First-principles data

formula	case	method	remark	effective activation energy Ea,eff (largest rise from any state to any subsequent state, desorption included) [eV]
α-cristobalite SiO2(101) with 4.9 × 10¹⁴ NH2 cm⁻²	etch step (*O)3Si(NH2) + HF(g) + HF(g) → (*O)2SiF(NH2) + *OH + HF(g) (HF breaking the Si-O back bond, with a second HF as the proton's relay), lateral cell size: 1.63 nm²	RPBE//r2SCAN+rVV10	r2SCAN+rVV10 missed its lab check on barriers; a better way to the gas may need less; a higher saddle may lie on the way; the surface is metastable, as it has a lower form	1.91